Simulation summary

1. CdZn3SnO6 in R3m, sheared by +2.25% between the [1-100] and [0001] axes: BEEF-vdW energy relative to the unstrained cell 0.659 meV/atom, shear stress 0.728 GPa
2. SrAgAl in P-62m, cell parameters taken from SrAgIn: r²SCAN mean distance to the nearest neighbour 3.053 Å, mean distance from the Al site to its 12 nearest neighbours 3.318 Å
3. Mo4CrMn3 in P4/mmm: GGA-PBEsol density of states within about 0.2 eV of the Fermi level 1.284 states/eV per atom, largest spin moment on one atom 0.001 μB
4. vacancy-ordered double perovskite Rb2PtCl6 in Fm-3m: GGA-PBEsol (remark: without LO-TO splitting) highest zone-center phonon 339 cm⁻¹
5. CsCuBr3 in I4/mmm: PET-OMat-S (machine-learned potential) formation energy -1.07 eV per atom
6. Ag2SnSe3 in Cmc21: revM11 calculated band gap 4.69 eV; vs observed: Ag2SnSe3 (phase not stated): band gap 0.81 eV (293 K, photoelectric gap, photoconductivity)
7. FeCo5Ga2 in I4/mmm, +2% uniaxial strain along [100], other dimensions held: GGA-PBEsol density of states within about 0.2 eV of the Fermi level 0.931 states/eV per atom, spin polarisation near the Fermi level -56.70 %, largest spin moment on one atom 2.718 μB, uniaxial stress, positive in tension 6.442 GPa
8. YZn2In in Cmcm, cell parameters taken from YZn2Al: GGA-PBEsol density of states within about 0.2 eV of the Fermi level 0.315 states/eV per atom
9. Sr3NiO4 in R-3c, cell parameters taken from Ba3NiO4: HSE calculated band gap 3.64 eV
10. Mg2CuAlS4 in I-42m: PET-OMat-S (machine-learned potential) volume 20.8 Å³ per atom
11. Mg3Zn5S8 in R3m: HSE calculated band gap 3.57 eV
12. In3ScO6 in R-3, cell parameters taken from Y3ScO6: r²SCAN hole mass (harmonic mean over directions) 2.253 m_e, shear modulus (Hill average) 53.18 GPa, Young's modulus (Hill average) 137.1 GPa, elastic constant C11 190.2 GPa, elastic constant C12 79.57 GPa
13. MgZn3Po4 in P-43m: LAK hole mass (harmonic mean over directions) 0.063 m_e
14. MoMn2Al5 in I4/mmm: GGA-PBEsol formation energy -0.23 eV per atom
15. Sc3RhCo2 in I4/mmm, ordering with I4/mmm symmetry, 67% of pairs unlike: r²SCAN (remark: doubtful: it includes the strain energy of another functional's geometry) formation energy -0.56 eV per atom
16. ScHfPt4Si2 in Amm2: r²SCAN density of states within about 0.2 eV of the Fermi level 0.293 states/eV per atom, shear modulus (Hill average) 87.01 GPa, Young's modulus (Hill average) 228.8 GPa, Poisson's ratio (Hill average) 0.315, longitudinal speed of sound in a polycrystal 4.819 km/s, transverse speed of sound in a polycrystal 2.506 km/s
17. Pt3Al in Pm-3m, under biaxial strain of -0.8% in the (110) plane: MN12-SX calculated band gap 0.00 eV
18. HfAlGe in Cmcm, under biaxial strain of -1.5% in the (001) plane: SOGGA density of states within about 0.2 eV of the Fermi level 0.419 states/eV per atom, energy relative to the unstrained cell 3.822 meV/atom, mean in-plane stress, positive in tension -2.394 GPa
19. NbPt3 in I4/mmm, +2.4% biaxial strain in the (001) plane: GGA-PBEsol (remark: doubtful: the average over energy may be far from the value at the Fermi level itself, and can even change the other way) density of states within about 0.2 eV of the Fermi level 0.484 states/eV per atom
20. LiH3O2 in C2/m: HSE06+D3 calculated smallest direct gap 7.050 eV, hole mass (harmonic mean over directions) 3.225 m_e
21. Rh4Ni in R-3m: r²SCAN (remark: doubtful: it includes the strain energy of another functional's geometry) formation energy 0.04 eV per atom
22. anticotunnite Mg2Si, +0.8% [001] uniaxial strain: GGA-PBEsol density of states within about 0.4 eV of the Fermi level 0.235 states/eV per atom, energy relative to the unstrained cell 0.460 meV/atom, uniaxial stress, positive in tension 0.802 GPa
23. body-centered tetragonal In, [001] axis strained by +3%, remaining dimensions unchanged: HSE calculated band gap 0.00 eV; vs observed: unstrained In (I4/mmm): band gap 0 eV (a metal, no gap)
24. Ca2AlNbO6 in Fm-3m, cell parameters taken from Sr2AlNbO6: HSE calculated band gap 4.53 eV